Calculated properties

* TaVSn in Imma: DFT (PBEsol) (remark: without LO-TO splitting) highest phonon wavenumber at q = 0 (without LO–TO splitting) 389 cm^-1
* Sc2Rh3In2 in R-3m: MACE-MPA-0 (machine-learned potential) (remark: without LO-TO splitting) highest phonon wavenumber at q = 0 (without LO–TO splitting) 208 cm^-1
* ordered InP0.5As0.5 in P3m1, no. 156, +2.4% (0001) biaxial strain: GFN1-xTB (tight binding) (remark: without LO-TO splitting) highest phonon wavenumber at q = 0 (without LO–TO splitting) 333 cm^-1
* CGe2Si5 in Pmm2, no. 25: MACE-MPA-0 (machine-learned potential) (remark: without LO-TO splitting) highest phonon wavenumber at q = 0 (without LO–TO splitting) 526 cm^-1